Calculated properties

r2SCAN meta-GGA gives Ba3Mg4Pd4 (Immm) an absorption of a small sphere in water (400 to 700 nm) of 24 μm²/μm³ and an absorption of a small sphere in water (700 to 1350 nm) of 6.4 μm²/μm³. r2SCAN meta-GGA predicts that Ca2Ir3AuGe4 (P-4m2) has an absorption of a small sphere in water (400 to 700 nm) of 27 μm²/μm³ and an absorption of a small sphere in water (700 to 1350 nm) of 4.1 μm²/μm³. r2SCAN meta-GGA gives Ag₂RhCa₈ (C2/m) an absorption of a small sphere in water (400 to 700 nm) of 54 μm²/μm³ and an absorption of a small sphere in water (700 to 1350 nm) of 6.2 μm²/μm³. r2SCAN meta-GGA gives BiMoTi₄ (C2/m) an absorption of a small sphere in water (400 to 700 nm) of 11 μm²/μm³ and an absorption of a small sphere in water (700 to 1350 nm) of 3.8 μm²/μm³. r2SCAN meta-GGA predicts that Zr2Ni6Al (P-3m1) has an absorption of a small sphere in water (400 to 700 nm) of 14 μm²/μm³ and an absorption of a small sphere in water (700 to 1350 nm) of 4.1 μm²/μm³. r2SCAN meta-GGA gives Tl₄Y₃Li (R3̄m) an absorption of a small sphere in water (400 to 700 nm) of 17 μm²/μm³ and an absorption of a small sphere in water (700 to 1350 nm) of 5.0 μm²/μm³. r2SCAN+rVV10 predicts that Sc₂LiTe₃ (Immm) has an absorption of a small sphere in water (400 to 700 nm) of 7.5 μm²/μm³ and an absorption of a small sphere in water (700 to 1350 nm) of 9.3 μm²/μm³. r2SCAN meta-GGA predicts that Ga₅Ti₂Zr (I4/mmm) has an absorption of a small sphere in water (400 to 700 nm) of 10 μm²/μm³ and an absorption of a small sphere in water (700 to 1350 nm) of 4.4 μm²/μm³. r2SCAN meta-GGA gives AlGa₃Zn₄Y₂ (P4̄m2) an absorption of a small sphere in water (400 to 700 nm) of 12 μm²/μm³ and an absorption of a small sphere in water (700 to 1350 nm) of 4.5 μm²/μm³. r2SCAN meta-GGA predicts that Ti3BTe (P21/m) has an absorption of a small sphere in water (400 to 700 nm) of 14 μm²/μm³ and an absorption of a small sphere in water (700 to 1350 nm) of 5.4 μm²/μm³. r2SCAN meta-GGA predicts that AlAu₅Ag (P4/mmm) has an absorption of a small sphere in water (400 to 700 nm) of 28 μm²/μm³ and an absorption of a small sphere in water (700 to 1350 nm) of 1.7 μm²/μm³. r2SCAN meta-GGA predicts that Au₃Cu₂Ba (P6/mmm) has an absorption of a small sphere in water (400 to 700 nm) of 31 μm²/μm³ and an absorption of a small sphere in water (700 to 1350 nm) of 4.3 μm²/μm³. r2SCAN meta-GGA predicts that Rh₂TiHf₃ (P4mm) has an absorption of a small sphere in water (400 to 700 nm) of 13 μm²/μm³ and an absorption of a small sphere in water (700 to 1350 nm) of 5.1 μm²/μm³. r2SCAN meta-GGA predicts that Ga₄IrZr (Cmcm) has an absorption of a small sphere in water (400 to 700 nm) of 11 μm²/μm³ and an absorption of a small sphere in water (700 to 1350 nm) of 4.2 μm²/μm³. r2SCAN meta-GGA gives MnRu₂Ge (P4/mmm) an absorption of a small sphere in water (400 to 700 nm) of 9.7 μm²/μm³ and an absorption of a small sphere in water (700 to 1350 nm) of 4.2 μm²/μm³. r2SCAN+rVV10 gives BaRhSb2 (Cmcm) an absorption of a small sphere in water (400 to 700 nm) of 21 μm²/μm³ and an absorption of a small sphere in water (700 to 1350 nm) of 9.3 μm²/μm³.